1. amorphous WO3 with 4.1 OH per nm² (a model of tungsten's native oxide) versus amorphous SiO2 with 4.1 OH per nm², initial uptake of dichlorobis(cyclopentadienyl)hafnium with no inhibitor, precursor at 10 Pa: transition-state theory on ωB97M-V//r2SCAN+rVV10 (no better than guessing on published processes) (remark: r2SCAN+rVV10 missed its lab check on sticking probabilities; first steps on ideal surfaces, not a film's selectivity; one patch of a glass that a learned potential made; the reference surface relaxed to a lower form; the slab has a lower form; this approach missed its lab check on selectivity; uptake on SiO2 may be too low; uptake on oxidised W may be too low) log₁₀(r(oxidised W)/r(SiO2)), T = 250 °C -0.2, log₁₀(r(oxidised W)/r(SiO2)), T = 350 °C 0.0